Computed values

crystal & space group & case & method & remark & result & lab value \\
\hline
Zn$_3$STe$_2$ & P3m1, #156 & - & DFT-PBEsol & - & bulk elastic modulus 56 GPa & - \\
Cu$_2$GeSe$_3$ & Cmc2$_1$, #36 & -1.5% equibiaxial strain in (010) & DFT-HSE06 & - & computed E$_g$^dir 0.999 eV; elastic strain energy 3.625 meV atom⁻¹; mean in-plane stress σ$_∥$ (positive = tensile) -1.788 GPa & unstrained Cu2GeSe3 (Imm2): band gap = 0.78 eV (direct) \\
gold copper arsenide Au$_2$CuAs & P4/mmm, #123 & - & DFT-r2SCAN & - & cell volume per atom 16.7 Å³ per atom & - \\
barium iron oxide Ba$_2$Fe$_2$O$_5$ & P4/mmm, #123 & - & SCAN & not the ground state; doubtful: it includes the strain energy of another functional's geometry & formation energy -2.30 eV/atom & - \\
intermetallic Sc$_3$Ag$_2$Cu & P$\bar{3}$m1, #164 & - & MACE-MPA-0 (machine-learned potential) & - & formation energy -0.26 eV/atom & - \\
strontium indium oxide Sr$_7$In$_3$O$_2$ & Cmmm, #65 & +2% uniaxial deformation along [100] & DFT-r2SCAN & - & lattice parameter along the a axis 5.232 angstrom; cell parameter along the b axis 25.34 angstrom; cell parameter along the c axis 5.237 angstrom; theoretical density 4.735 g cm⁻³; nearest-neighbor distance averaged over all atoms 2.794 angstrom; shortest In–neighbor distance in the first coordination shell 3.399 angstrom & - \\
BSc$_3$N$_4$ & Imm2, #44 & - & DFT (LDA) & - & cell volume per atom 11.8 Å³ per atom & - \\
vanadium nickel sulfide VNi$_4$S$_4$ & I$\bar{4}$2m, #121 & with the lattice vectors of HfNi$_4$S$_4$ & BLYP & - & mean density of states in a window of roughly ±0.2 eV centred on E$_F$ 1.159 states/eV per atom & - \\
CoNi2V2O8 & Cmce & - & PBE+U & - & cell volume per atom 11.2 Å³ per atom & - \\
Cs$_2$SiH$_6$ & Fm$\bar{3}$m, #225 & uniaxial [001] strain of +2%, laterally clamped & DFT-PBEsol & - & elastic strain energy -0.014 meV atom⁻¹; σ (uniaxial, tension positive) 0.606 GPa & - \\
niobium cobalt nickel silicide Nb$_2$Co$_3$NiSi$_4$ & P$\bar{4}$m2, #115 & - & DFT-PBEsol & - & C12 145.6 GPa; C13 164.1 GPa; C33 361.8 GPa; C44 99.04 GPa; ν$_{VRH}$ 0.294; longitudinal wave speed c$_L$ in a polycrystal 7.074 km s⁻¹ & - \\
SiC & P6$_3$/mmc, #194 & - & revTPSS & doubtful: it includes the strain energy of another functional's geometry & formation energy 0.19 eV/atom & SiC (phase not stated): formation enthalpy = -15 kcal/mol (298 K) \\
calcium aluminum germanide CaAlGe & P$\bar{6}$m2, #187 & - & DFT-r2SCAN & - & minimum optical phonon frequency ω$_{min}$ at the Γ point (imaginary modes negative) 61.74 cm^-1 & - \\
Heusler GdAg$_2$In & - & +4.5% [110]/[001] shear strain & vdW-DF-cx+U+SOC & - & net magnetic moment μ 1.79 μ_B/atom & - \\
vanadium oxide VO$_2$ & Cmcm, #63 & - & mBEEF & doubtful: the cells may be in different spin or electronic states, so their differences needn't come from the stated change & mean density of states in a window of roughly ±0.4 eV centred on E$_F$ 0.379 states/eV per atom & - \\
intermetallic NbVMo$_4$ & P2$_1$/m, #11 & +2.4% equibiaxial strain in (001) & vdW-DF2 & - & mean density of states in a window of roughly ±0.4 eV centred on E$_F$ 0.636 states/eV per atom & - \\
ZnSc2O & R-3m & on the lattice of MgSc2O & DFT-PBEsol & - & bulk elastic modulus 54 GPa & - \\
magnesium cadmium zinc oxide MgCd$_2$Zn$_2$O$_5$ & P1, #1 & ordered P1 structure & DFT-r2SCAN & doubtful & hole effective mass m$_h$* harmonically averaged over directions 0.586 m_e & - \\
intermetallic Ti$_5$FeZn$_4$ & P4/mmm, #123 & - & DFT-PBEsol & without LO-TO splitting & highest phonon wavenumber at q = 0 (without LO–TO splitting) 296 cm^-1 & - \\
intermetallic La$_3$Pd$_4$Ag$_4$ & Immm, #71 & - & DFT-PBEsol & - & elastic Debye temperature θ$_D$ 181.2 K & - \\
intermetallic Ni$_4$Re & I4/m, #87 & - & DFT-PBEsol & - & formation energy -0.08 eV/atom & - \\
InSb$_5$Te$_9$ & P3m1, #156 & - & PET-OMAD-S+D3(BJ) (machine-learned potential) & without LO-TO splitting & highest phonon wavenumber at q = 0 (without LO–TO splitting) 172 cm^-1 & - \\
Cs2InBiI6 & Fm-3m & -3% biaxial strain in the (111) plane & DFT-HSE06 & - & computed band-gap energy 1.03 eV & - \\
CSe$_2$ & Cmce, #64 & - & HSE06+BSE & - & binding energy of the lowest zero-momentum exciton 2.090 eV & - \\